Simulation summary

Crystal & Symmetry & Method & Formation energy [eV per atom] \\
\hline
MgBe$_{3}$Se$_{4}$ & I$\bar{4}$2m & r2SCAN & -1.02 \\